Computed values

rhombohedral ZrHf₂N₂ (space group R3m) / SevenNet-0 (machine-learned potential) / Hill shear modulus 53.55 GPa / aggregate Young's modulus Y (VRH) 145.9 GPa / c11 287.5 GPa / c12 151.7 GPa / c13 125.3 GPa / c33 228.6 GPa
tetragonal Ga₂FeTe₄ (space group P4̄2m), +2% (001) biaxial strain, out-of-plane dimension fixed / GGA-PBE / near-Fermi-level density of states (DOS, window half-width ≈ 0.4 eV) 0.385 states/eV per atom / maximum site-projected spin moment 3.074 Bohr magnetons / total energy per atom referenced to zero strain 4.964 meV/atom / average in-plane normal stress (+ tensile, − compressive) 1.302 GPa
monoclinic zirconium tetrachloride (ZrCl₄) (space group P2/c), -2% uniaxial strain parallel to [100] / PBE+D3(BJ) (remark: doubtful) / direction-averaged hole mass m_h (harmonic mean) 1.871 m₀
cubic Os₂RbSe₆ (space group Fd3̄m) / MACE-MPA-0 (machine-learned potential) / cell volume per atom 28.0 Å³ per atom
SnAl2 (space group P-3m1) / PET-MAD-S 1.6 (machine-learned potential) / B_0 63 GPa
La2FeAlO6 (space group R-3) / CHGNet 0.3.0 (machine-learned potential) / lowest zone-center optical phonon frequency (negative if imaginary) -42.86 cm⁻¹
AgInSn2 (space group C2/m) / GGA-PBE / near-Fermi-level density of states (DOS, window half-width ≈ 0.2 eV) 0.442 states/eV per atom / average Fermi velocity 10.41 10⁵ m/s
rhombohedral KNbO3 (space group R3m), at 2 GPa / GGA-PBEsol / Hill shear modulus 52.30 GPa / aggregate Young's modulus Y (VRH) 140.5 GPa / c11 258.8 GPa / c12 109.7 GPa / c13 88.25 GPa
monoclinic SnGeBi₄Te₈ (space group C2/m), (001) biaxial strain, ε = -2.25% / GGA-PBEsol / near-Fermi-level density of states (DOS, window half-width ≈ 0.4 eV) 0.457 states/eV per atom
hexagonal WSSe (space group P6̄m2), +2.4% (0001) biaxial strain, out-of-plane dimension fixed / PET-MAD-S 1.6+D3(BJ) (machine-learned potential) / total energy per atom referenced to zero strain 18.90 meV/atom / average in-plane normal stress (+ tensile, − compressive) 6.238 GPa
orthorhombic Ga₂TeS (space group Fmmm), under 4 GPa / PW91 / calculated energy gap 0.00 eV
Al6PAs2Sb3 (space group P3m1) / r2SCAN meta-GGA (remark: without LO-TO splitting) / maximum zone-center phonon frequency (no LO-TO splitting) 431 cm⁻¹